| compound | symmetry | theory | N(E_F) with SOC [per eV per atom] |
|---|---|---|---|
| Zn6PtRhBa2 | Fm-3m | r²SCAN | 0.23 |